DFT results

formula	space group	case	theory	remark	work function [eV]	experimental value
Ag2Cu7(110)	Immm, orthorhombic	8.4 Å thick layer	PBEsol	-	4.8	-
Co3Ni2Al5	-	(101) slab, thickness ≈ 11 Å, indexed as {510} in the underlying cubic cell	r²SCAN	doubtful	4.2	-
Ti2V3Si4(010)	P2_1/c, monoclinic	12.8 Å thick layer	HSE06	-	3.7	-
TaMn2S6	C2/m, monoclinic	two-dimensional (2D) nanosheet, 2 layers thick	rVV10	-	5.6	-
MoInO4(010)	Cmmm, orthorhombic	6.8 Å thick layer	GAM	-	5.0	-
CuO	I4/m	(100) surface, 3.4 Å film	HSE06	doubtful	5.0	CuO (C2/c): work function = 5.34 eV (photoemission)
PtV2Te6	-	two-dimensional (2D) nanosheet	HSE06	-	5.4	-
CaYPd4Al2(11-20)	P-6m2, hexagonal	8.6 Å thick layer	HSE12s	-	3.7	-
Mn2IrN(11-20)	P-6m2, hexagonal	6.6 Å thick layer	HSEsol	doubtful: this k-mesh is coarse for a metal	4.1	-
La2Sc2Ge2N(100)	I4/mmm, tetragonal	6.5 Å thick layer	PBEsol	-	3.2	-
MgCu2(10-10)	P6_3/mmc, hexagonal	12.8 Å thick layer	PBEsol	-	3.8	-
V5Pd7(100)	C2/m, monoclinic	4.1 Å thick layer	HSE06	doubtful: the cells may be in different spin or electronic states, so their differences needn't come from the stated change	4.1	-
Cu2SnBr6	R-3, rhombohedral	two-dimensional (2D) nanosheet, 3 layers thick	rVV10	-	6.0	-
Zr3Ni4Si2(10-10)	P-62m, hexagonal	10.9 Å thick layer	HSE06	-	3.8	-
Cu2Sn3(0001)	R-3c, rhombohedral	5.2 Å thick layer	BEEF-vdW	-	4.2	-
PdNb2Te6	-	molybdenum at the niobium position (Mo_Nb) in a sheet, on 1 of 6 sublattice sites	r2SCAN+SOC	-	4.7	-
Sc4RhNi2(0001)	R-3m, rhombohedral	21.6 Å thick layer	LDA	-	2.0	-
Y2RhAl4Ge2(100)	I4/mmm, tetragonal	4.2 Å thick layer	HISS	-	3.9	-
AgCu3	P4/nmm	(001) surface, 13.7 Å film	PBEsol	-	4.5	-
Au2Ag3In2(001)	C2/m, monoclinic	13.1 Å thick layer	HSE06	-	4.1	-
Mg5Rh4Ga2(001)	P-1, triclinic	14.9 Å thick layer	HSE06	-	4.3	-
HgTl	-	(110) slab, approximately 11 Å thick	PBEsol	doubtful	3.9	-
TiHg	-	(101) film, about 14 Å thick, with Cd for the outermost Hg	WC	doubtful	4.0	-
Au5CuBi4(110)	I4, tetragonal	12.1 Å thick layer	PBEsol	-	4.3	-
Hf2TaSe6	-	neutral missing hafnium atom (v_Hf) in a sheet, 27-atom simulation cell	r²SCAN	doubtful	5.9	-
Ba2AgO4	I4/mmm	(001) surface, 12.9 Å film	LDA	-	3.5	-
PdZn8(110)	I4/mmm, tetragonal	11.5 Å thick layer	HISS	-	4.3	-
Mg6Si2N(111)	Fm-3m, cubic	4.9 Å thick layer	HSE06	-	3.5	-
Co2Ni2Cu	-	(10-10) slab, thickness: approx. 8 Å, indexing: ordered cell, substitution: Ir for outermost Ni	HSE06	-	4.5	-
Ba2SrGe6(100)	Immm, orthorhombic	9.3 Å thick layer	PBEsol	-	3.2	-
Ti2TaSn(110)	P4/mmm, tetragonal	9.6 Å thick layer	WC	-	4.5	-
Ti2Te2P	R-3m, rhombohedral	two-dimensional (2D) nanosheet, 3 layers thick	LDA	-	5.2	-